Computed values

[rev-vdW-DF2] amorphous SiO2 with 4.1 OH per nm², band of the O-H stretch of hydrogen-bonded OH bonded to Si (the higher in wavenumber of 2 such; one mode per cell) at the reacting site after the step (O)2Hf(NEtMe)2* + H2O → (O)2Hf(NEtMe)(OH)* + HNEtMe (earlier: Hf(NEtMe)4 binds at O-H and loses NEtMe as HNEtMe, then the grafted group loses NEtMe as HNEtMe to another O-H), 1.5 nm² cell (remark: not checked against measurements; one small patch, and a learned potential made the glass; the product may have lower forms): integrated IR absorption intensity per cell, polarised along the surface normal = 11 km/mol